1. SiH2Cl2 adsorbed on Si-terminated tetragonal WSi2(112) precovered with 6.4 Br per nm², 1.24 nm² cell: RPBE//rev-vdW-DF2 (remark: the same calculation in rev-vdW-DF2 missed its lab check on clean surfaces; the surface itself rearranges; an adsorbed state may be short-lived; the layer has a lower arrangement that the search missed) energy of adsorption (negative = exothermic) 0.26 eV, change in adsorbate binding energy from the clean surface (positive = weakened, negative = strengthened) 0.08 eV
2. Mo((CH3)3CN)2(N(CH3)2)2 adsorbed on Mo(110) precovered with 5.7 CH3 per nm², 1.75 nm² cell: optB88-vdW//rev-vdW-DF2 (remark: the same calculation in rev-vdW-DF2 missed its lab check on clean surfaces) energy of adsorption (negative = exothermic) -1.13 eV
3. CoCp2 adsorbed on GaN(0001), with NH2 on three in four of the top Ga atoms and NH3 on the rest, not dissociated, surface concentration 0.95E14 cm-2: ωB97M-V//r2SCAN+rVV10 (remark: not checked against measurements; the slab has an unscreened polarization field) adsorption energy, defined as E(adsorbate/surface) − E(surface) − E(free adsorbate) -0.56 eV
4. PH3/Ge(100)-(2×1) with SH and H on opposite ends of each dimer and every SH on the same side of the row, not dissociated, surface concentration 0.78E14 cm-2: rev-vdW-DF2//r2SCAN+rVV10 (remark: not checked against measurements) adsorption energy, defined as E(adsorbate/surface) − E(surface) − E(free adsorbate) -0.21 eV